Within PET-OMAD-S (machine-learned potential), a palladium atom occupying an indium lattice site in D019 InTi3 (P6_3/mmc) (1 in 6) is found to have a substitution energy E_sub of 0.2 eV. orthorhombic Nb2O8RuW (Cmmm) was studied in PBEsol, where its bulk modulus K equals 263 GPa. Within HSE06, a (100) slab of tetragonal AgCu5Ni (I4mm) (5.3 Å film) is found to have a DOS near EF (about ±0.2 eV) of 0.298 states/eV per atom. Ti2W2AlC3 (P63mc) was studied in HSE06, where its bulk modulus K equals 246 GPa.